Simulation summary

Q: What does RPBE//r2SCAN+rVV10 give for the reaction SiH2CH3* → SiH2* + CH3* (decomposition of an adsorbed fragment; the group's CH3 moves to a surface Si atom that is bonded to its site, and its Si atom bonds to a surface Si atom that is bonded to its site) at neighbouring atoms of two dimers in one row (Si-SiH2CH3 and Si-H) on otherwise uncovered silicon (001) surface with 2×1 periodicity (2.36 nm² cell) (remark: not checked against measurements; a bare dimer is flat rather than buckled in some state)?
A: The reaction energy (ΔE_rxn) is 0.12 eV and the E_rxn to the product, at the best site located is -0.56 eV.

Task: estimate the r2SCAN on HSE06 geometries result for a ruthenium substitutional on zinc (Ru_{Zn}) in wurtzite zinc monoxide (P6_3mc, no. 186) (charge +3, spin 1/2, about Cs symmetry, nucleus: O with 1 Ru at 1.84 Å and 3 Zn at 2.12 to 2.17 Å, 1.84 Å from the atom with the most spin, mean of 2 alike).
Answer: oxygen-17 quadrupole coupling constant (QCC) 6.16 MHz and local spin population from Voronoi analysis 0.018 electrons

Task: estimate the DFT-PBEsol result for cleavage through a sheet of Pd on Co sites in the (0001) plane of Co (P63/mmc) (4.78 Pd per nm² or 1 per 4 primitive cells of the plane, neutral cell, cut between atomic planes 1.98 Å apart) (remark: not checked against measurements).
Answer: W_sep(with Pd) − W_sep(pure) per Pd atom for rigid cleavage -0.54 eV, ideal cleavage strength (rigid separation) 34.1 GPa and relative change in maximum cleavage stress compared with the pristine crystal -6.0 %

Task: estimate the PBE0-D3(BJ) on r2SCAN+rVV10 geometries result for the reaction Ta-O + H2O → Ta-OH + H-O of one molecule with one Ta-O bond in amorphous Ta2O5 (at one 2.06 Å bond picked for a low transition state, with the attacked Ta bonded to 5 O, and the leaving O to 2 Ta at an angle of 139° to the bond) (remark: not checked against measurements; a learned potential made the glass; other bonds change too; the search is unsure in glasses with a metal).
Answer: encounter complex energy relative to the infinitely separated molecule and glass -0.66 eV